First-principles data

r2SCAN gives monoclinic Rb2Zn2OSe2 (space group C2/m) an average volume per atom of 24.0 Å³ per atom. HSE06 gives rhombohedral ordered In0.6Al0.4P0.4As0.6 (space group R3m) an average volume per atom of 25.1 Å³ per atom.